Calculations on a surface Co atom (bonded to 9 Co, and to Al of the adsorbate; 0.2 Å below the adsorbate-free surface's top heavy atom) beside intact adsorbed AlCl3 on bare Co(0001) (coverage 1.19 per nm²) with r²SCAN ΔSCF on r²SCAN+rVV10 geometries (remark: its lab check passed, but had no case like this; its calibration, in a metal, may not carry over; at best metastable, as a reacted form is lower; about the mean of a spin-split line) yield an EB(Co 2p3/2) (EF = 0, calibrated to one experimental line) of 778.32 eV. With harmonic transition-state theory on rev-vdW-DF2, we obtain for the reaction SiH3Cl* → SiH2Cl* + H* on Si-terminated MnP-type RhSi(011) (axes b < a < c) precovered with 4.4 PF3 per nm² (1.58 nm² of surface per periodic cell) (remark: this method missed its lab check on clean surfaces' barriers) a base-10 logarithm of the per-site reverse rate constant in s⁻¹ at 300 °C and unit coverages of 7.5.